bare Si(100), with buckled dimers (p(2×2)), band of the C-C stretch of CH bonded to two C and Hf (mixed with the rock of CH3 bonded to N; the lower in wavenumber of 2 such; one mode per cell) at the reacting site after the step HfCp(NMe2)3 → Hf(C5H5)(NMe2)2* + NMe2*, 1.2 nm² cell; rev-vdW-DF2 (remark: not checked against measurements; the product may have lower forms); infrared intensity (per cell, field normal to the surface) 0.0 km/mol
hydroxylated α-cristobalite SiO$_{2}$(101) (single silanols, 4.9 OH/nm²), band of the antisymmetric Si-C stretch of CH3 bonded to Si (mixed with the rock of CH3 bonded to Si; one mode per cell) at the reacting site before the step O-SiMe3* + InMe3 → O-InMe2* + SiMe4 (earlier: SiMe3(NMe2) binds at O-H and loses NMe2 as HNMe2), 1.6 nm² cell; PBEsol (remark: not checked against measurements; less sure, as it couples to atoms that were held); infrared intensity (per cell, field normal to the surface) 0.3 km/mol
NH$_{2}$/NH-terminated β-Si$_{3}$N$_{4}$(0001) (6.0 NH$_{2}$ nm⁻², 6.0 NH nm⁻²), band of the symmetric N-H stretch of weakly hydrogen-bonded NH2 bonded to Si (one mode per cell) at the reacting site before the step N-H* + SiCl4 → N-SiCl3* + HCl, 1.5 nm² cell; rev-vdW-DF2 (remark: not checked against measurements); infrared intensity (per cell, field normal to the surface) 0.1 km/mol